We ran mBEEF on hexagonal SnFe3 in P63/mmc and found that its density of states within about 0.2 eV of the Fermi energy is 0.550 states/eV per atom, its electron spin polarization in an energy window around E_F is -27.14 % and its largest local spin magnetic moment μ_spin is 2.546 μB. As measured, it has an ordered moment of 2.27 μB (D0_19, for Fe, 77 K).